Simulation summary

NbWAl (Cmcm) by DFT-HSE06 => volume 16.2 Å³/atom
Nb₂WMo₉ (Immm, No. 71) by DFT-PBEsol => formation energy -0.06 eV/atom
Au₂Pd₂In (C2/m, No. 12) by DFT-r2SCAN => calculated band gap 0.00 eV
BaAlInSe₂Te₂ (Ama2, No. 40) by r2SCAN+D3(BJ)-ATM => volume 33.7 Å³/atom
In₂SnGeAs₂ (P1, No. 1) by DFT-PBEsol => formation energy 0.06 eV/atom
In₆AlN₇ (I4̄m2, No. 119) by DFT-PBEsol (remark: without LO-TO splitting) => highest zone-center phonon frequency 626 cm-1
MgBe₂P₂ (P3̄m1, No. 164), keeping the MgBe₂As₂ lattice by DFT-PBEsol => lowest optical phonon at the zone centre (negative if imaginary) 146.0 cm⁻¹
AgAlSSe (Pm, No. 6) by HSE06+D3(BJ) => formation energy -0.64 eV/atom
Hg₂STe (P4̄m2, No. 115), biaxially strained by +1% in the (001) plane by DFT-r2SCAN => strain normal to the (001) plane -1.486 %
Y₃Sc₂GaN₆ (C2/m, No. 12) by DFT-HSE06 => calculated smallest direct gap 1.504 eV
Zr₃SSeTe₄ (P3m1, No. 156), biaxially strained by +1% in the (0001) plane by rVV10 (remark: without LO-TO splitting) => highest zone-center phonon frequency 261 cm-1
MoWPt₈ (P4/m, No. 83) by HSE03 => density of states within about 0.4 eV of the Fermi level 0.687 states/eV per atom, highest zone-centre vibration of the computed cell 190.6 cm⁻¹, energy of mixing from MoPt4 and WPt4 in the I4/m structure 0.075 meV/atom
Au3Sn6BiSb2 (C2/m), -0.75% uniaxial strain along [001] by DFT-PBEsol => lowest optical phonon at the zone centre (negative if imaginary) 33.07 cm⁻¹
ZnGa₂Se₃Te (P1, No. 1) by DFT-r2SCAN => mean electronic relative permittivity 7.331, long-wavelength refractive index (mean over directions) 2.708
Al₂PAs (P4̄m2, No. 115), biaxially strained by -2% in the (110) plane by DFT-PBEsol => energy relative to the unstrained cell 6.627 meV/atom, mean in-plane stress, positive in tension -2.493 GPa
tetracobalt nitride (Pm3̄m, No. 221) by rVV10 => net magnetic moment 1.26 μB/atom